Formula, System, Functional, Remark, Vertical photoionization energy (hole release from charge 0) [eV]
monoclinic HfO2, "Sr-for-Hf substitution (Sr_Hf), N↑ − N↓ equivalent to 0 μB at q = 0 and 1 μB at q = -1, higher-lying local minimum at q = -1", DD-r2SCAN, one charge is never the lowest (negative U); the host also self-traps holes; such values missed their lab check, 6.27